Computed values

Crystal	Symmetry	Case	Method	Remark	Energy of substitution [eV]
Al2NP	P3m1	Si substituting for N (site 1 of 3), 1 in 9	PW91	doubtful: it includes the strain energy of another functional's geometry	3.57
cubic strontium difluoride	Fm-3m	calcium-on-strontium substitution (CaSr), 1 of 8 replaced	LDA	doubtful: it includes the strain energy of another functional's geometry	0.09
rock-salt TaC	Fm-3m	N substituting for C, 1 in 16	r²SCAN	doubtful: it includes the strain energy of another functional's geometry	-0.95
ordered Ge0.5Si0.5S2	I-4	boron-on-germanium substitution (BGe), 1 of 5 replaced	RPBE	doubtful: it includes the strain energy of another functional's geometry	1.49
cuprostibite (dicopper antimonide)	-	lead-on-antimony substitution (PbSb), 1 of 8 replaced	PET-OMat-S (machine-learned potential)	-	0.47
MoPb2	P3212	P substituting for Pb, 1 in 18	PET-OMat-S (machine-learned potential)	-	-1.45
GaAl5As6	P3m1	zinc-on-aluminum substitution (ZnAl) (site 4 of 5), 1 of 15 replaced	RPBE	doubtful: it includes the strain energy of another functional's geometry	1.16
manganese monoantimonide	P63/mmc	chromium-on-manganese substitution (CrMn), 1 of 16 replaced	PET-OMat-S (machine-learned potential)	-	0.30
Ga5AlN4As2	P3m1	Se substituting for N (site 2 of 4), 1 in 12	LAK	doubtful: it includes the strain energy of another functional's geometry	0.46
PdZnAl4	I222	gallium-on-zinc substitution (GaZn), (100)-oriented, in-plane biaxial strain of -1.2%, 1 of 4 sites doped	PBE	-	0.19
B1 hafnium(III) nitride	-	oxygen-on-nitrogen substitution (ON), 1 of 16 replaced	MACE-MPA-0 (machine-learned potential)	-	-1.22
Cd3S2Se	P3m1	Mn substituting for Cd (site 5 of 6), 1 in 18	LDA	doubtful: it includes the strain energy of another functional's geometry	0.43
GaAl5N6	Cm	C substituting for N (site 2 of 6), 1 in 18	r²SCAN+D3(BJ)-ATM	doubtful: it includes the strain energy of another functional's geometry	4.78
InGa3O6	Cm	P substituting for O (site 6 of 6), 1 in 18	r²SCAN	-	5.29
ordered Mo0.5W0.5S2	P-6m2	chlorine-on-sulfur substitution (ClS) (next to 3 W), 1 of 16 replaced	LDA	doubtful: it includes the strain energy of another functional's geometry	1.34
NbSi2C3	P3m1	nitrogen-on-carbon substitution (NC) (next to 1 Nb and 3 Si), 1 of 12 replaced	rSCAN	doubtful: it includes the strain energy of another functional's geometry	-1.65
IrPdGe	P31m	aluminum-on-germanium substitution (AlGe) (next to 3 Ir and 6 Pd), 1 of 9 replaced	PBE	-	-0.57
TiAl2	I41/amd	zinc-on-aluminum substitution (ZnAl) (next to 6 Al and 6 Ti), 1 of 16 replaced	PBEsol	doubtful: it includes the strain energy of another functional's geometry	0.21
Sn3CuO4	P4mm	gallium-on-copper substitution (GaCu), 1 of 4 replaced	SevenNet-l3i5 (machine-learned potential)	doubtful: it includes the strain energy of another functional's geometry	-1.48
TaInS2	P3m1	bromine-on-sulfur substitution (BrS), 1 of 18 replaced	LDA	doubtful: it includes the strain energy of another functional's geometry	0.54
MgCu3S2Se2	P3m1	Ag substituting for Mg, 1 in 4	PET-OMat-S (machine-learned potential)	-	2.95
InAlN2	P3m1	C substituting for N (next to 3 Al and 1 In), 1 in 18	MACE-MPA-0+D3(BJ) (machine-learned potential)	-	3.09
chalcopyrite copper thiogallate	-	lead-on-copper substitution (PbCu), 1 of 8 replaced	PBE+D3	doubtful: it includes the strain energy of another functional's geometry	2.59
iron thiogallate	-	antimony-on-iron substitution (SbFe) in a sheet, 1 of 4 replaced	PET-OMat-S (machine-learned potential)	-	0.63